CaGaSb2 (calcium gallium antimonide) (P21/m, no. 11)
functional: r²SCAN
calculated band gap: 0.0 eV

Nb4Mn6CoSi (P-3m1)
functional: r²SCAN
crystallographic density Dx: 7.85 g/cm^3
cohesive energy: 4.74 eV per atom
density of states at the Fermi energy: 0.799 per eV per atom

intermetallic Mn2TiSn (Fm-3m, no. 225), (110) surface plane
functional: r²SCAN
surface formation energy: 1.4 J/m²

intermetallic MoCr2Mn2 (I4/mmm, no. 139), (100) surface plane
functional: r²SCAN+rVV10
work function φ: 3.9 eV